Computed values

bare Mo(110), inhibitor layer of acetylacetone (enol) (bound by Hacac → C5H7O2* + ½ H2), 1.54 nm² cell
functional: optB88-vdW//r2SCAN+rVV10
remark: r2SCAN+rVV10 missed its lab check on layers' densities and losses; this form may be reached only by further steps
differential reaction energy per molecule between coverages of 0 and 0.7 nm⁻²: -2.99 eV
differential reaction energy per molecule between coverages of 0.7 and 1.3 nm⁻²: -3.02 eV
differential reaction energy per molecule between coverages of 1.3 and 2 nm⁻²: -3.00 eV
differential reaction energy per molecule between coverages of 2 and 2.6 nm⁻²: -2.42 eV
differential reaction energy per molecule between coverages of 2.6 and 3.3 nm⁻²: -1.34 eV
differential reaction energy per molecule between coverages of 3.3 and 3.9 nm⁻²: -0.17 eV

gaseous Co(CO)2(N2), name: dicarbonyl(dinitrogen)cobalt
functional: ωB97M-V//ωB97X-D3(BJ)
remark: not checked against measurements
adiabatic ionization potential: 6.50 eV

gaseous TiCl3(OSiH3)⁺, doublet, cation of: trichloro(siloxo)titanium
functional: ωB97X-D3(BJ)
remark: the ion is at best metastable
Hirshfeld partial charge on titanium: 0.65 e
minimum Hirshfeld atomic charge q(Cl): -0.01 e
most positive Cl net atomic charge by Hirshfeld partitioning: 0.13 e
Hirshfeld charge on the siloxo ligand: 0.09 e
Hirshfeld N_α − N_β for the Ti atom: -0.01
lowest Hirshfeld spin population on a single Cl atom: 0.01

a-In–Ga–Zn–O with cation ratio In:Ga:Zn = 10:1:1, O atom (bonded to 3 In and 1 Zn; 3.58 Å from the defect) at an O vacancy holding one H (charge -1; as H on metal; the missing O was bonded to 2 In and 1 Ga; nearest metals Ga at 2.0 Å, In at 2.7 Å, In at 3.0 Å, In at 3.1 Å and In at 3.4 Å)
functional: r2SCAN meta-GGA
remark: such values missed their lab check; a learned potential made the glass; it may ionize in a larger cell; metals trap two of the electrons, and in HSE06 such forms are almost never as stable as charge +1; includes a lasting rearrangement of the glass
¹⁷O NMR quadrupolar coupling parameter C_Q: 3.55 MHz
EFG tensor asymmetry: 0.05

Cu (copper) in Fm-3m, C interstitial (C_i)
functional: LAK + defect scattering theory
specific residual resistivity (dilute limit): 8.59 μΩ cm per at.%

a-Si3N4 with 4.3 NH2/nm² and 4.3 NH/nm², reaction N-H* + Ru(tmm)(CO)3 → N-Ru(CO)3(tmm·H)* (Ru(tmm)(CO)3 = tricarbonyl(trimethylenemethane)ruthenium) at a full inhibitor layer of dichlorodimethylsilane (bound by SiMe2Cl2 + H* → SiC2H6Cl* + HCl; 2.6 per nm²), less one molecule per cell,, lateral cell area: 1.16 nm²
functional: ωB97M-V//r2SCAN+rVV10
remark: not checked against measurements; its edge-sharing tetrahedra may be unusually reactive; one patch of a glass that a learned potential made; the slab has a lower form
energy change of reaction from isolated reactants to adsorbed products: -0.09 eV

the second transition state in the aqueous cleavage of the Ge-O bond of GeCl3-OGeH3 (a cluster model of GeO2) by HF with H3O⁺, 3 further explicit waters, etchant at 1 mol/L, its parts already together, associative path; at this point: H transfer
functional: B3LYP-D4/C-PCM
Ge–O(leaving group) distance: 1.840 angstrom
unsigned wavenumber of the imaginary mode: 179 cm^-1

ring-opening step cyclo[C(CHC)CCCHCHCH]* -> CCHCHCHC(C)CHC* on the Ru(0001) surface
functional: harmonic transition-state theory on rev-vdW-DF2
remark: this method missed its lab check on barriers
log10 of the forward rate constant in s⁻¹ at 200 °C: 4.0
log10 of the forward rate constant in s⁻¹ at 300 °C: 5.6
log10 of the forward rate constant in s⁻¹ at 400 °C: 6.8
log10(k_−1/s⁻¹), reverse step, T = 300 °C: 2.8

amorphous InGaZnO4 of low density (4.75 g/cm³), O atom (bonded to 3 In; 3.95 Å from the defect) at an O vacancy holding two H (charge +2; as one H on metal and a hydroxyl; the missing O was bonded to 1 Ga and 2 Zn; nearest metals Ga at 1.8 Å, Zn at 2.5 Å, Zn at 2.8 Å, In at 3.1 Å and Ga at 3.7 Å)
functional: r2SCAN meta-GGA
remark: not checked against measurements; a learned potential made the glass; without the cell's charged background, about 0.2 eV higher per unit of positive charge; with the core hole its sign may differ
O 1s binding energy shift in the initial-state approximation, relative to the O mean in the pristine film: 0.27 eV
initial-state chemical shift of the O 1s XPS binding energy from the same atom's defect-free value: 0.18 eV

a shorted capacitor of polar (Pca21) Hf0.5Zr0.5O2 (001) between W(110) electrodes, 8 cation planes thick, ordered alloy, bcc W strained to fit the film, abrupt single-domain model, polarization counted from cubic fluorite, with 1 O added for each outermost cation at its top interface, polarized toward the top interface
functional: r2SCAN+rVV10
remark: not checked against measurements
out-of-plane polarization P_z of the film's central structure, evaluated at zero field with cubic fluorite as the reference: 53.3 μC/cm²
displacement field D in the middle of the film: 53.1 μC/cm²
out-of-plane strain ε_zz in the middle of the film (vs. bulk at the same in-plane lattice constants): 0.0 %
bulk value of the average out-of-plane cation–anion polar shift: 0.29 angstrom

Zn-doped GaAs (F-43m, 6.9×10²⁰ cm⁻³, 3.12% of Ga sites substituted), neutral dopants arranged periodically, cell fixed to the undoped r2SCAN cell
functional: r2SCAN meta-GGA
average relative lattice constant change expected on relaxing the supercell: -0.036 %
fractional lattice constant change divided by dopant number density: -0.52 Å3

the gas-phase dissociation AlCl(NCO) → Al(NCO) + Cl
functional: r2SCAN-D4//ωB97X-D3(BJ)
remark: not checked against measurements
bond dissociation energy at 0 K: 3.40 eV